Calculated properties

amorphous In-Ga-Zn oxide (In:Ga:Zn = 1:3:2), Zn atom (bonded to 4 O; 3.92 Å from the defect) (the lower in coupling of 2 such) at an O vacancy holding one H (charge +1; as H on metal; the missing O was bonded to 1 Ga and 3 Zn; nearest metals Zn at 1.9 Å, Zn at 1.9 Å, Ga at 2.4 Å, Zn at 3.0 Å and Ga at 3.4 Å) / LAK on r²SCAN geometries (remark: such values missed their lab check; a learned potential made the glass; the sign means little, as η is near 1) / ⁶⁷Zn quadrupole coupling constant (C_Q) 19.9 MHz
bare Ru(0001) surface, band of the Ru-C stretch of CH bonded to two C, Pt and Ru (mixed with the skeletal bend at CH bonded to two C, Pt and Ru; 2 modes per cell) at the reacting site after the step Pt(MeCp)Me3 → C9H15Pt* + H* (Pt(MeCp)Me3 dissociates at a C-H bond of the ring's methyl), cell covering 1.0 square nanometres / rev-vdW-DF2 (remark: such values missed their lab check in r2SCAN+rVV10; the product may have lower forms) / intensity-weighted band center in the harmonic approximation 329 cm^-1
amorphous Ga-Zn oxide (Ga:Zn = 1:5), Zn atom (bonded to 4 O; 2.52 Å from the defect) at an O vacancy holding two H (charge +2; as one H on metal and a hydroxyl; the missing O was bonded to 1 Ga and 3 Zn; nearest metals Ga at 1.8 Å, Zn at 1.9 Å, Zn at 2.5 Å, Ga at 3.2 Å and Zn at 3.2 Å) / LAK on r²SCAN geometries (remark: such values missed their lab check; a learned potential made the glass) / ⁶⁷Zn quadrupole coupling constant (C_Q) 28.5 MHz
wurtzite aluminum nitride in P63mc, sulfur–lithium complex (S_N–Li_Al), charge +1, spin 1, about Cs symmetry, nucleus: Al with 4 N at 1.86 to 1.93 Å, 1.93 Å from the atom with the most spin, mean of 2 alike / r²SCAN on HSE06 geometries / aluminum-27 nuclear quadrupole coupling eQV_zz/h 7.15 MHz / integrated spin magnetization in the atom's Voronoi volume 0.002 electrons
the reaction Co(CO)3(NO)* → Co(CO)3* + NO* on Si-terminated CoSi2(111) precovered with 5.4 CH3 per nm², 1.12 nm² cell / rev-vdW-DF2 (remark: this method missed its lab check on clean surfaces' barriers; the surface itself rearranges; the clean surface's value is doubtful; it binds differently on the clean surface) / TS energy shift, covered minus clean surface, gas-referenced -0.68 eV
a-SiO2 with a free-OH surface coverage of 1.4 groups/nm², etch step (*O)2Si(OH)2 + H2O(g) → (*O)Si(OH)3 + *OH (H2O breaking the Si-O back bond, with a neighbouring group of the surface as the proton's relay; once the site has reacted with 1 H2O), at the silicon atom originally bound to oxygen at 1.61, 1.62, 1.63 and 1.63 Å, with the 1.63 Å bond being cleaved, 1.45 nm² slab model / transition-state theory on RPBE//r²SCAN+rVV10 (remark: r2SCAN+rVV10 missed its lab check on barriers; one patch of a glass that a learned potential made; one site of one small amorphous model; the surface is metastable, as it has a lower form) / common logarithm of the rate in s⁻¹ per empty site for crossing the barrier from the gas at 1 Torr and 25 °C -34.2 / common logarithm of the rate in s⁻¹ per empty site for crossing the barrier from the gas at 1 Torr and 250 °C -18.7 / common logarithm of the rate in s⁻¹ per empty site for crossing the barrier from the gas at 1 Torr and 600 °C -10.4
Si0.5Ge0.5(100), with OH on each dimer's Si and H on its Ge, on alternate sides of the row, band of the bend of GeH bonded to Ge and two Si (2 modes per cell) at the reacting site before the step O-H* + SiMe3(NMe2) → O-SiMe3* + HNMe2, cell covering 1.2 square nanometres / DFT (PBEsol) (remark: one random arrangement of the alloy) / intensity-weighted band center in the harmonic approximation 535 cm^-1
Si(100)-(2×1), with one H on each dimer atom, etch step H2O2(g) → H2O (near the surface, with no covalent bond to it) + O (on the site's neighbour Si and a further Si), with the surface's Si-Si and As-Si parted (the first reaction of H2O2 near the Si-Si back bond of (*Si)2(*SiH)SiH; doped with As; As in place of a subsurface Si, two bonds from the site), 1.18 nm² cell / HSE06-D3(BJ)//r²SCAN+rVV10 (remark: r2SCAN+rVV10 missed its lab check on barriers; a state is metallic, and so sensitive to the k-mesh; another bond may react more easily; for very heavy doping, and the dopant's effect is uncertain by about 0.1 eV; its electronic state is in doubt) / E_act (adsorbed reactants → TS) 0.46 eV / ΔE‡ measured from the separated reactants 0.17 eV / reverse barrier 4.11 eV / overall reaction barrier, taken as the greatest climb from any state to one after it 0.46 eV
pyridine(ads) on the bare (111) facet of Ag, coverage 0.87 × 10¹⁴ cm⁻², molecular state / r²SCAN+rVV10 (remark: this method missed its lab check) / adsorption energy E_ads (negative = exothermic) -0.75 eV
dissociation of adsorbed Al(C2H5)3Cl into adsorbed Al(C2H5)2Cl and C2H5 on Al/Cu-terminated η2-CuAl(001) (axis setting b < c < a) / r²SCAN+rVV10//rev-vdW-DF2 (remark: the same calculation in rev-vdW-DF2 missed its lab check) / forward barrier E_a,fwd, referenced to the adsorbed reactant 0.50 eV
monoclinic HfO2 in P21/c, Nb on Hf's site next to interstitial F, charge -1, spin 1/2, about C1 symmetry, nucleus: O with 3 Hf at 2.16 to 2.28 Å and 1 Nb at 2.18 Å, 2.18 Å from the atom with the most spin / HSE06 hybrid DFT / isotropic ¹⁷O hyperfine constant A_iso 0.70 MHz / anisotropic ¹⁷O hyperfine coupling constant b (A∥ = a + 2b) -4.14 MHz / ¹⁷O C_Q -0.98 MHz / asymmetry parameter η 0.51 / integrated spin magnetization in the atom's Voronoi volume 0.035 electrons / PAW-sphere p spin population of the atom 0.010 electrons
bare amorphous InGaZnO4, band of the umbrella of CH3 bonded to Ga (mixed with the umbrella of CH3 bonded to two Zn; one mode per cell) at the reacting site after the step AlMe2* → AlMe* + Me* (earlier: AlMe3 monomer dissociates at its bond to Me), 1.2 nm² cell / DFT (PBEsol) (remark: not checked against measurements; one small patch, and a learned potential made the glass; the product may have lower forms) / IR intensity per cell with the field normal to the surface 1.0 km/mol
gaseous SnHBr, name: bromohydridotin / binary-encounter-Bethe (BEB) theory on G0W0 levels//ωB97X-D3(BJ) (remark: this method missed its lab check) / total electron ionization (EI) cross-section maximum 9.75 Å²
Si–O bond cleavage in SiF3-OSiH3 (a cluster model of SiO2) by HF in aqueous solution, cluster-continuum, 1 added explicit waters, etchant at 1 M, addition–elimination via an adduct / ωB97M-V/C-PCM//B3LYP-D4 (remark: this method missed its lab check) / Gibbs free energy barrier at 25 °C (largest rise from the reactants or any preceding minimum) 82.8 kJ mol⁻¹ / log10(k_Eyring/s⁻¹) per bond at 25 °C with 1 mol/L etchant -1.7
surface-hydroxylated (0001) α-Al2O3 (areal density of bridging OH = 15.3 nm⁻²), surface O atom (bonded to H and 2 Al, and to Al of the adsorbate; donating 2 H bonds to O; 0.1 Å above the adsorbate-free surface's top heavy atom) beside the adsorbed product of the step O-AlEt2* + O3 → O-AlEt(CH2CH2-OOOH)* (earlier: AlEt3 monomer binds at O-H and loses Et as C2H6), coverage 0.73 × 10¹⁴ cm⁻² / r²SCAN+rVV10 (remark: the product may have lower forms) / internuclear distance of the oxygen-hydrogen bond 0.99 Å / minimum bond distance r_min(O–Al) 1.87 Å / d_max(O–Al) 2.08 Å / surface–adsorbate O–Al bond length 2.05 Å / shortest H···acceptor distance for H-bonds donated to O 1.94 Å
B1-phase AlN with Li occupying 4.17% and P occupying 4.17% of cation sites, fully relaxed, single Al44Li2P2N48 SQS / r²SCAN+rVV10 / volume per cation site 16.38 Å^3
antiferrodistortive STO, iridium atom occupying a titanium lattice site, charge 0, spin 1/2, about C1 symmetry, nucleus: O with 1 Ir at 1.96 Å, 1 Ti at 1.99 Å and 2 Sr at 2.67 Å, 1.96 Å from the atom with the most spin / HSE06 hybrid DFT (remark: some of the distortion may be the host's own) / oxygen-17 hyperfine interaction tensor eigenvalue closest to zero 7.12 MHz / ¹⁷O HFC principal value A_ii (second largest in magnitude) 8.94 MHz / ¹⁷O A-tensor eigenvalue of largest magnitude -32.9 MHz / core-polarisation term of the isotropic ¹⁷O HFCC 10.6 MHz
wurtzite GaN in P63mc, S on N's site next to a vacancy of N, charge +1, spin 1/2, about C1 symmetry, nucleus: S with 4 Ga at 2.26 to 2.34 Å, part of the defect, 3.61 Å from the atom with the most spin / r²SCAN on HSE06 geometries / C_Q(³³S) -3.35 MHz / integrated spin magnetization in the atom's Voronoi volume -0.001 electrons
In2O3 with an amorphous structure, one H2 molecule / r²SCAN+rVV10 (remark: not checked against measurements; a learned potential made the glass; for the intact gas, which may also react with the glass; in some cells a lower path may be missing, or the barrier is only a lower bound for its path) / 5-cell median of the bottleneck energy on the easiest permeation path through the glass, relative to the permeant in vacuum 2.04 eV / permeation barrier height ΔE‡ + ΔZPE (highest point of the easiest path through the glass minus the free gas, median of 5 cells) 2.20 eV / median diffusion activation energy E_D (5 cells, maximum along the most favourable pathway through the glass, measured from the most stable site) 1.86 eV / ZPE-corrected E_a for diffusion (energy maximum on the lowest-barrier route through the amorphous solid, relative to the deepest site, median of 5 cells) 1.90 eV
NiSi in Pnma, MnP-type structure, axes b < a < c, in uniaxial strain normal to (001), lateral lattice held / r2SCAN meta-GGA (remark: past the first instability in r2SCAN) / minimum eigenvalue of the acoustic tensor at 12% tensile strain -7.0 GPa / minimum eigenvalue of the acoustic tensor at 18% tensile strain -54.5 GPa
amorphous ternary oxide containing indium and zinc in a mole ratio of 1 to 3, Zn atom (bonded to 4 O; 3.55 Å from the defect) (the higher in coupling of 2 such) at interstitial H (charge -1; as H on metal; nearest metals Zn at 1.6 Å, In at 1.9 Å, Zn at 2.7 Å, Zn at 3.0 Å and Zn at 3.1 Å) / HSE06 on r²SCAN geometries (remark: such values missed their lab check; a learned potential made the glass; usually not the lowest form at this charge) / ⁶⁷Zn quadrupole coupling constant (C_Q) 27.7 MHz
substitutional Nb on the Sn site in freestanding 1T-SnS2 monolayer / dielectric-dependent range-separated hybrid r²SCAN / largest stable q (signed) 1 e / stable charge state, min. -1 e
wz-Zn0.67Mg0.33O alloyed with Se at an anion fraction of 2.08%, zero stress, one Zn32Mg16O47Se SQS supercell, best unconstrained minimum-energy path found for switching 48 f.u. / HSE06 on r²SCAN+rVV10 geometries (remark: not checked against measurements) / polarization reversal barrier 53.7 meV per formula unit
excess Mo atom in non-crystalline Ge2As3Se5, charge state +4, E_F at midgap, averaged over the lowest-energy site of each cell / r²SCAN+rVV10 on r²SCAN geometries (remark: not checked against measurements; a learned potential made the glass; charge or spin leaves the guest in some cells; the guest binds to a flaw of the glass in some cells) / E_sol vs. bulk Mo 3.16 eV / dissolution energy with respect to a free Mo atom -2.83 eV
antipolar orthorhombic Pbca HfO2 with cation fractions of 6.25% aluminum and 6.25% tantalum, in-plane lattice fixed to the polar phase's (001) plane at +2% biaxial strain, most stable orientation of this phase, one Hf28Al2Ta2O64 special quasirandom structure / r²SCAN+rVV10 / volume per cation site 33.08 Å^3 / in-plane film stress, averaged over the two in-plane directions (tensile > 0) 8.0 GPa
amorphous InGaZnO_x (In/Ga/Zn molar ratio 3/1/1), O atom (neighbours Ga at 1.87 Å (which has 4 O), In at 2.19 Å (5 O), In at 2.26 Å (3 O), In at 2.29 Å (6 O); 2.47 Å from the defect) at an O vacancy with one H 2.7 Å away (charge -1; as H on metal; the missing O was bonded to 2 In and 1 Ga; the metals nearest to the vacant site are In at 1.5 Å, Ga at 1.7 Å, In at 2.9 Å, Zn at 3.2 Å and In at 3.3 Å) / HSE06 ΔSCF on r²SCAN geometries (remark: not checked against measurements; a learned potential made the glass; metals trap two of the electrons, and in HSE06 such forms are almost never as stable as charge +1; includes a lasting rearrangement of the glass; without the cell's charged background, about 0.2 eV higher per unit of positive charge) / O 1s binding energy relative to the average for oxygen in the defect-free film 0.61 eV
polar orthorhombic (Pca21) HfO2 with Sc on 12.5% of the cation sites and compensating vacancies on 3.12% of the O sites, (001) film biaxially strained by -2%, one Hf28Sc4O62 SQS, P reversal in 32 f.u., lowest path found, path unconstrained / DFT-LDA (remark: not checked against measurements; the path passes a structure below both polar states) / polarization reversal barrier 24.6 meV per formula unit
the gas-phase oxidative addition Pt(CH3)2(CO) + CH4 → PtH(CH3)3(CO) / ωB97X-D3(BJ) (remark: a species has a lower, rearranged form) / Hirshfeld charge at the Pt center of the product 0.38 e
gas-phase reaction Al(CH3)3 + CH3CH2OH → Al(CH3CH2O)(CH3)2 + CH4 / ωB97M-V//ωB97X-D3(BJ) / reaction enthalpy ΔH_r (298 K) -146.2 kJ mol⁻¹ / Gibbs free energy of the products relative to the reactants at 100 °C and 1 bar -138.1 kJ mol⁻¹ / Gibbs free energy of the products relative to the reactants at 200 °C and 1 bar -135.4 kJ mol⁻¹ / Gibbs free energy of the products relative to the reactants at 300 °C and 1 bar -132.5 kJ mol⁻¹ / Gibbs free energy of the products relative to the reactants at 400 °C and 1 bar -129.5 kJ mol⁻¹
reaction AlH(CH3)2* → Al(CH3)2* + H* on Al-terminated γ-TiAl(110) precovered with 3.7 CH3CH(CH3)O per nm², 1.37 nm² of surface per periodic cell / optB88-vdW//rev-vdW-DF2 (remark: the same calculation in rev-vdW-DF2 missed its lab check on clean surfaces' barriers; an adsorbed state may be short-lived; the layer rearranges into a higher form than its reference, and a lower one may exist; the search may have missed a lower arrangement of the layer; the barrier may be far too high, as the top wasn't joined to the reactant; no saddle, as the path falls straight to the products; further bonds break past the saddle) / barrier along the proposed path, relative to the adsorbed reactant 0.72 eV
polar orthorhombic (Pca21) ZrO2 with Sr on 6.25% of the cation sites and compensating vacancies on 3.12% of the O sites, in-plane lattice fixed to the polar phase's (111) plane at -2% biaxial strain, most stable orientation of this phase, one Zr30Sr2O62 special quasirandom structure / HSE06 on r²SCAN+rVV10 geometries (remark: not checked against measurements) / ΔE relative to the polar Pca2_1 film 0.0 meV per formula unit
gaseous Cu(vtms), name: (vinyltrimethylsilane)copper / G0W0@ωB97X-D3(BJ)//ωB97X-D3(BJ) (remark: not checked against measurements) / binding energy of occupied level 13 counted down from the HOMO, degenerate levels counted once 15.7 eV / binding energy of occupied level 14 counted down from the HOMO, degenerate levels counted once 16.7 eV / binding energy of occupied level 15 counted down from the HOMO, degenerate levels counted once 19.5 eV / binding energy of occupied level 16 counted down from the HOMO, degenerate levels counted once 22.2 eV / binding energy of occupied level 17 counted down from the HOMO, degenerate levels counted once 23.1 eV / binding energy of occupied level 18 counted down from the HOMO, degenerate levels counted once 24.7 eV